First-principles data

| Formula | Space group | System | Method | Remark | Result |
|---|---|---|---|---|---|
| rubidium metatitanate (Rb₂TiO₃) | Cmce, no. 64 | - | HSE | or more | largest principal hole effective mass (HSE06) 50 m_0 |
| Ga₃PSe₃ | Pmn2₁, no. 31 | - | HSE | or more | largest principal hole effective mass (HSE06) 50 m_0 |
| Ga₈O₅(BO₄)(BO₃)₃ | Cm, no. 8 | - | HSE | or more | largest principal hole effective mass (HSE06) 50 m_0 |
| Ga₅As₃S₃ | Pmm2, no. 25 | - | HSE | or more | largest principal hole effective mass (HSE06) 50 m_0 |
| Sr₂PdO₃ | Immm, no. 71 | - | HSE | or more | largest principal hole effective mass (HSE06) 50 m_0 |
| PbTi₃O₇ | P2₁/m, no. 11 | - | HSE | or more | largest principal hole effective mass (HSE06) 50 m_0; HSE06 conduction-band effective mass in the heavy-mass direction 50 m_0 |
| AgCdInS₃ | Cm, no. 8 | - | HSE | or more | largest principal hole effective mass (HSE06) 50 m_0 |
| Ga₅P₃Se₃ | Pmm2, no. 25 | carriers: holes | HSE | or more | largest principal hole effective mass (HSE06) 50 m_0 |